Simulation summary

We ran r2SCAN+rVV10 on the reaction HfCl4 → HfCl3* + Cl* at a full inhibitor layer of 1,2,4-triazole (bound by triazole + OH* → C2H2N3* + H2O; 4.2 per nm²), less one molecule per cell, on OH-terminated amorphous HfO₂ (6.7 OH nm⁻²) (1.19 nm² periodic slab model) (remark: not checked against measurements; one patch of a glass that a learned potential made) and found that its ΔE_rxn (separated reactants → adsorbed products) is -1.54 eV.
When the reaction Ru(EtCp)2 → C14H17Ru* + H* (by C-H scission; Ru(EtCp)2 = bis(ethylcyclopentadienyl)ruthenium) at a full inhibitor layer of (dimethylamino)trimethylsilane (bound by SiMe3(NMe2) → SiC5H14N* + ½ H2; 2.2 per nm²) on bare Ru(101̄0) surface (0.92 nm² periodic slab model) is calculated with r2SCAN+rVV10 (remark: r2SCAN+rVV10's magnetism here may be an artefact), the length of the reacting C–H bond in the transition-state structure is 1.53 Å, the length of the reacting H–Ru bond in the transition-state structure is 2.09 Å and the length of the reacting C–Ru bond in the transition-state structure is 2.28 Å.
We ran r2SCAN+rVV10 on hydridodimethylaluminium adsorbed on a full inhibitor layer of aniline (bound by aniline → C6H6N* + ½ H2; 4.5 per nm²), less one molecule per cell, on clean (100)-oriented TiN surface (1.78 nm² periodic slab model) and found that its d_min(C_molecule–Ti_surface) is 2.67 Å, its d_min(H_molecule–Ti_surface) is 1.87 Å, its d(Al_mol···N_inh), shortest is 2.00 Å, its vertical distance of the precursor's Al above the undisturbed layer's highest heavy atom is -3.0 Å and its net Bader charge of the adsorbed molecule is 0.12 e.
When the reaction Ru(EtCp)2 → C14H17Ru* + H* (by C-H scission, on the surface's metal atoms; Ru(EtCp)2 = bis(ethylcyclopentadienyl)ruthenium) at a full inhibitor layer of aniline (bound by aniline → C6H6N* + ½ H2; 3.5 per nm²) on W(110), with half a layer of O in threefold hollows (2×1) (1.70 nm² cell, gas at 10 Pa) is calculated with transition-state theory on rev-vdW-DF2//r2SCAN+rVV10 (remark: not checked against measurements; an unconfirmed saddle; the inhibitors move aside, over an unknown barrier; with estimated vibrations), the Arrhenius activation energy of the reaction from the adsorbed state at 250 °C is 2.44 eV, the log10 of the surface reaction rate constant relative to the adsorbed state, k in s⁻¹, T = 250 °C is -10.1, the decadic logarithm of the reverse reaction rate constant, k in s⁻¹, at 250 °C is 11.3 and the lg of the reactive collision probability at the surface at 250 °C is -25.1.
We ran transition-state theory on r2SCAN+rVV10 on the reaction AlH3(NMe3) → AlH3* + NMe3 (AlH3(NMe3) = trihydrido(trimethylamine)aluminium) at a full inhibitor layer of (dimethylamino)trimethylsilane (bound by SiMe3(NMe2) + H* → SiC3H9* + C2H7N; 2.8 per nm²), less one molecule per cell, on amorphous SiO2 with 4.1 OH per nm² (1.45 nm² cell, gas at 10 Pa) (remark: not checked against measurements; from a constrained structure, not a true saddle; one patch of a glass that a learned potential made; the products lie above the transition state; the slab has a lower form; with estimated vibrations) and found that its Arrhenius activation energy of the reaction from the adsorbed state at 250 °C is 0.51 eV, its log10 of the pre-exponential factor for the reaction from the adsorbed state in s⁻¹ at 250 °C is 12.7, its log10 of the surface reaction rate constant relative to the adsorbed state, k in s⁻¹, T = 250 °C is 7.8 and its lg of the reactive collision probability at the surface at 250 °C is -5.2.
When the reaction [C8H17O3P]H* + RuO4 → [C8H17O3P]RuO3(OH)* at a full inhibitor layer of octylphosphonic acid (bound by OctPO3H2 → PC8H18O3* + ½ H2; 5.4 per nm²), less one molecule per cell, on bare Cu(111) (1.48 nm² cell, gas at 10 Pa) is calculated with transition-state theory on optB88-vdW//r2SCAN+rVV10 (remark: not checked against measurements; from a constrained structure, not a true saddle; the rate leaves out the wait in a deeper state, so may be far too fast; the reference layer relaxed to a lower form; the top may be a constrained point on the way into the layer; with estimated vibrations), the log10(r_net / s⁻¹) per site at 150 °C, competing reactions neglected is 0.8, the log10(r_net / s⁻¹) per site at 250 °C, competing reactions neglected is 0.8 and the log10(r_net / s⁻¹) per site at 350 °C, competing reactions neglected is 0.4.